DFT results

orthorhombic Ru3Cu2NiAl6 in Cmmm, no. 65
functional: TPSS
density of states N(E) averaged over approximately EF ± 0.4 eV: 0.286 states/eV per atom